Computed values

With DFT-r2SCAN, we obtain for Cu5InO4 (P2/c) a formation energy of -0.79 eV/atom.